Calculated properties

transition-state theory on ωB97M-V//r2SCAN+rVV10 run on amorphous SiO2 with 4.1 OH per 100 Å² of surface, HfCl4 adsorbed on a full inhibitor layer of tris(dimethylamino)(methyl)silane (bound by SiMe(NMe2)3 + H* → SiC5H15N2* + C2H7N; 1.4 per nm²), less one molecule per cell,, A = 1.45 nm², P = 10 Pa (remark: not checked against measurements; one patch of a glass that a learned potential made; the slab has a lower form; with estimated vibrations) finished: log10 of the equilibrium fractional coverage by the intact molecule at 250 °C, ignoring reactions = 0.0
transition-state theory on r2SCAN+rVV10 run on β-Si3N4(0001) with 6.0 OH and 6.0 NH per nm², carrying the product of O-H* + MoF6 → O-MoF5* + HF, H2 adsorbed, A = 1.50 nm², P = 10 Pa (remark: not checked against measurements; the slab has a lower form) finished: log10 of the equilibrium fractional coverage by the intact molecule at 250 °C, ignoring reactions = -7.7